First-principles data

crystal	space group	system	method	result
AsGeSe	C2/m	T = 300 K	r2SCAN+rVV10	median phonon group velocity (heat-carrying modes, minimum-κ direction) 1.0 km s⁻¹; median lifetime of the phonons responsible for heat conduction along the hardest heat-flow direction 25 ps
CuO₄SnZn	Imma	-	r2SCAN	d_NN(Zn–O) 1.98 Å; d_NN(Cu–O) 1.99 Å; d_NN(Sn–O) 2.06 Å